With PBEsol ΔSCF on r2SCAN+rVV10 geometries, we obtain for a surface Si atom (bonded to N and 2 Si, and to O of the adsorbate; 1.5 Å below the adsorbate-free surface's top heavy atom) beside reacted acetylacetone (enol) (inserted into a surface Si-Si bond) on Si(100)-(2×1):H,NH2 with one of each on every dimer and all NH2 along the same edge of the row (at a coverage of 0.85/nm²) (remark: other products may be lower) a core-level Si 2p3/2 binding energy (from the vacuum level of the adsorbate-free surface, calibrated to one measured line) of 104.71 eV and a core-level Si 2p3/2 binding-energy shift (relative to the substrate's own line) of 1.33 eV.